CH₃CH(CH₂)CH₃-precovered (3.4 nm⁻²), Al-terminated θ-CuAl₂(001) with adsorbed CuI, 1.46 nm² of surface per periodic cell / rev-vdW-DF2 (remark: the surface itself rearranges) / shortest Cu(adsorbate)–Cu(surface) bond length: 2.35 Å / d_min(Cu–Al), adsorbate Cu to surface Al: 2.54 Å / d_Cu–I of the adsorbed species: 2.44 Å